DFT results

Calculations on a Zn atom (bonded to 3 O and 1 H; to 4 O without the defect; 1.90 Å from the defect) at an O vacancy holding one H (charge +1; as H on metal; the missing O was bonded to 1 Ga and 3 Zn; nearest metals Zn at 1.7 Å, Zn at 2.1 Å, Zn at 2.2 Å, Ga at 3.0 Å and Zn at 3.4 Å) in Ga-Zn-O in the amorphous phase (Ga:Zn at. ratio 1:5) with r2SCAN meta-GGA (remark: such values missed their lab check; a learned potential made the glass) yield a ⁶⁷Zn quadrupole coupling constant (C_Q) of 33.3 MHz and a quadrupole asymmetry parameter η of 0.80.